Computed values

At the GGA-PBEsol level, Sn5Si3Ge2 (Cm) shows a density of electronic states g(E) within roughly 0.2 eV on either side of the Fermi level of 0.069 states/eV per atom. According to GGA-PBEsol, rhombohedral CsDyO2 (No. 166) (on the lattice of RbDyO2) (remark: doubtful: the average over energy may be far from the value at the Fermi level itself, and can even change the other way) has a density of electronic states g(E) within roughly 0.2 eV on either side of the Fermi level of 1.246 states/eV per atom.